Simulation summary

Compound & Space group & System & Functional & Remark & Result \\
\hline
PdScLu & Pnma & - & r²SCAN & - & shear modulus 23 GPa; Young's modulus 64 GPa \\
Ba₃GeO₄ & P4̄ & - & r²SCAN & - & theoretical E_g 1.33 eV \\
Bi2Zn2Sb4Te4Se3S4 & P-3m1 & - & r2SCAN+rVV10 & - & shear modulus 20 GPa; Young's modulus 50 GPa \\
Bi₂Th₂Li₄Te₃ & R3̄m & - & r2SCAN+D4 & - & theoretical density 6.45 g cm⁻³; decomposition energy ΔE_d (compound minus competing phases) 87 meV atom⁻¹ \\
pyrite-type SnO2 & Pa-3 & (111) surface & r²SCAN & - & specific surface energy 1.31 J m-2 \\
Hf3Zr3Mo4N6S8Br4F2 & P1 & P on S's site & the study of a defect (r2SCAN+rVV10, against HSE06's band edges) & - & defect formation enthalpy at mid-gap E_F under the growth conditions most favourable to the defect 2.47 eV \\
Al3AsP2 & Cc & - & HSE06 & - & theoretical minimum direct band gap 2.37 eV; theoretical band gap with SOC 2.11 eV \\
GaIrO4 & Cmmm & neutral O vacancy, O-rich & r²SCAN & - & E_form 2.88 eV \\
Ga₄In₃Cu₄Ag₄GdSe₁₆ & P4̄ & - & r2SCAN+rVV10 & - & mean atomic volume 24.6 Å³ per atom \\
PdRe₄V₂Ti₃ & P4/mmm & - & r²SCAN & - & shear modulus 109 GPa; Young's modulus 285 GPa \\
Al₂La₃B₃O₁₂ & Ia3̄d & - & r²SCAN & - & shear modulus 108 GPa; Young's modulus 276 GPa \\
FeSb₈B₇F₆₄(001) surface & Pm & - & r2SCAN+rVV10 & - & specific surface energy 0.18 J m-2 \\
Sr2SiO4 & Pnma & - & a search for surface states (r2SCAN) & may differ on a face or cut of like energy & surface band gap (semilocal DFT) 3.06 eV \\
Sn₆BiTlTe₈ & Fm3̄m & - & r2SCAN+rVV10 & - & mean atomic volume 32.4 Å³ per atom \\
Al₂CrC₂(001) surface & C2 & - & r²SCAN & - & specific surface energy 1.57 J m-2 \\
Ti₈Ag₂N₉ & P3̄m1 & - & r²SCAN & - & mean atomic volume 10.6 Å³ per atom \\
NaTa(BO3)2 & R-3 & - & r2SCAN+rVV10 & - & mean atomic volume 10.7 Å³ per atom \\
Al₄ZrC₄ & P3̄m1 & - & HSE06 & - & theoretical minimum direct band gap 1.14 eV; theoretical band gap with SOC 0.27 eV \\
CsCd4As3 & P4/mmm & - & r2SCAN+rVV10 & - & total magnetic moment per atom 0.00 μB/atom \\
Cd₂TeSe & P3m1 & - & r2SCAN+rVV10 & - & total magnetic moment per atom 0.00 μB/atom \\
AlGaCu₂Te₄ & I4̄ & - & r²SCAN & - & mean atomic volume 27.3 Å³ per atom \\
TaZr₂LiC₂S₂ & P6₃mc & - & r²SCAN & - & ΔH_f -1.31 eV/atom \\
In₈ZnMg₃S₁₆ & P2/m & - & r2SCAN+rVV10 & - & mean atomic volume 21.9 Å³ per atom \\
Mg2CrWO6 & P1 & - & r2SCAN+U & - & theoretical E_g 1.32 eV \\
Ga₂SiO₅(110) surface & Pnnm & on: cation & r²SCAN & - & NH₃ adsorption energy at a metal or metalloid cation site -1.56 eV \\
tetragonal Nb₅Ge₃(211) surface & - & - & r²SCAN & - & work function φ 4.26 eV \\
Cd₃₁CmPTe₂₃S₈ & Cm & - & r2SCAN+rVV10 & the magnetic order is undecided & maximum local magnetic moment 6.69 Bohr magnetons \\
Al₃NiTa₂ & R3̄m & - & r²SCAN & - & total magnetic moment per atom 0.00 μB/atom \\
Pt₃Th(111) surface & Pm3̄m & - & r²SCAN & - & work function φ 4.12 eV \\
NaSc2Al7C7 & P-6m2 & (0001) surface & r²SCAN & may be polar & specific surface energy 0.99 J m-2 \\
Ta₃CsO₆ & R3̄ & - & r2SCAN+rVV10 & - & shear modulus 43 GPa; Young's modulus 112 GPa \\
GaCoLa & Pnma & - & r²SCAN & - & theoretical density 7.38 g cm⁻³; decomposition energy ΔE_d (compound minus competing phases) 89 meV atom⁻¹; cohesive energy (E_coh) 4.20 eV/atom; D(E_F) 0.59 per eV per atom \\